DFT results

polar Pca2₁ phase of HfO₂ with 6.25 cat.% La and 6.25 cat.% Ta, -2% biaxial strain relative to the polar phase's (001) plane, lowest-energy orientation for this phase, one Hf₂₈La₂Ta₂O₆₄ SQS cell by r2SCAN+rVV10 => cell volume normalised by the number of cation sites 33.68 Å^3, average in-plane normal stress, (σ1 + σ2)/2, tension positive -1.1 GPa
wurtzite ZnO doped with Ge (2.08% of cation sites), charge-compensated by cation vacancies (2.08% of cation sites), zero stress, single Zn₄₆GeO₄₈ SQS, homogeneous polarization switching via the nonpolar h-BN-like phase by r2SCAN+rVV10 => transition-state cell volume normalized per cation site 22.38 Å^3, ratio of lattice constants c/a at the transition state 1.301, calculated band gap Eg (at the transition state) 1.12 eV
planar-constrained hexagonal h-AlN with 2.08% of the cations replaced by Li and 4.17% by Ti, zero stress, one Al₄₅Ti₂LiN₄₈ special quasirandom structure (SQS) by r2SCAN+rVV10 => cell volume normalised by the number of cation sites 19.53 Å^3, c/a ratio 1.256
Zn-doped polar orthorhombic ZrO₂ (Pca2₁) with Zn on 3.12% of cation sites and charge-compensating vacancies on 1.56% of O sites, (001) epitaxial film, -2% biaxial strain, alloy modeled by one Zr₃₁ZnO₆₃ SQS, polarization reversal of 32 formula units along the lowest path found without constraints by r2SCAN+rVV10 => transition-state cell volume normalized per cation site 33.03 Å^3, calculated band gap Eg (at the transition state) 3.96 eV
wz-GaN:Be,Ti with 16.7% Be and 16.7% Ti as percentages of all cation sites, cell relaxed to zero stress, single Ga₃₂Be₈Ti₈N₄₈ SQS, lowest-energy polarization inversion path found with no imposed uniformity, 48 f.u. by r2SCAN+rVV10 => transition-state cell volume normalized per cation site 22.22 Å^3, ratio of lattice constants c/a at the transition state 1.638, calculated band gap Eg (at the transition state) 1.83 eV
ZB GaN containing 16.7% strontium and 16.7% titanium (cation basis), zero stress, one Ga₃₂Sr₈Ti₈N₄₈ special quasirandom structure (SQS) by r2SCAN+rVV10 => cell volume normalised by the number of cation sites 25.47 Å^3
ZB Al₀.₇₅Sc₀.₂₅N containing 2.08% zinc and 2.08% zirconium (cation basis), zero stress, one Al₃₄Sc₁₂ZrZnN₄₈ special quasirandom structure (SQS) by r2SCAN+rVV10 => cell volume normalised by the number of cation sites 22.89 Å^3
antipolar orthorhombic (Pbca) ZrO2 with Sc on 12.5% of the cation sites and compensating vacancies on 3.12% of the O sites, clamped to the polar phase's (001) plane at +2% biaxial strain, in its own lowest orientation, one quasi-random Zr28Sc4O62 cell by r2SCAN+rVV10 => cell volume normalised by the number of cation sites 34.28 Å^3, average in-plane normal stress, (σ1 + σ2)/2, tension positive 5.7 GPa
polar orthorhombic HfO₂ (space group 29) with a cation-site Ti fraction of 12.5%, (001)-oriented film at 0% epitaxial strain, biaxial, one Hf₂₈Ti₄O₆₄ special quasirandom structure, uniform switching through the Pbcm phase, oxygen ions passing through the cation planes by r2SCAN+rVV10 => transition-state cell volume normalized per cation site 31.90 Å^3, calculated band gap Eg (at the transition state) 3.43 eV
(Zn, Ge)-codoped AlN in the rocksalt structure (4.17% and 4.17% of cation sites, respectively), zero stress, one Al₄₄Zn₂Ge₂N₄₈ special quasirandom structure (SQS) by r2SCAN+rVV10 => cell volume normalised by the number of cation sites 16.64 Å^3
ZB AlN containing 4.17% strontium and 4.17% germanium (cation basis), zero stress, one Al₄₄Sr₂Ge₂N₄₈ special quasirandom structure (SQS) by r2SCAN+rVV10 => cell volume normalised by the number of cation sites 21.51 Å^3
polar o-HfO₂ co-doped with cation-site Y (6.25%) and anion-site H (3.12%), stress-free, one Hf₃₀Y₂O₆₂H₂ SQS, homogeneous ferroelectric reversal along the tetragonal-mediated path by r2SCAN+rVV10 => transition-state cell volume normalized per cation site 33.37 Å^3, calculated band gap Eg (at the transition state) 5.01 eV